Simulation summary

gaseous [(AlF3)2]⁺, doublet, cation of: aluminium trifluoride dimer / ωB97X-D3(BJ) / Hirshfeld charge on each Al atom: 0.86 e / least positive Hirshfeld charge on one F atom: -0.23 e / most positive Hirshfeld charge on one F atom: 0.00 e / Hirshfeld spin population on each Al atom: 0.01 / lowest Hirshfeld spin population on one F atom: 0.00 / highest Hirshfeld spin population on one F atom: 0.49
gaseous Al2Me6, name: trimethylaluminium dimer / ωB97X-D3(BJ) / Hirshfeld charge on each Al atom: 0.44 e / least positive Hirshfeld charge on one methyl ligand: -0.20 e / most positive Hirshfeld charge on one methyl ligand: -0.04 e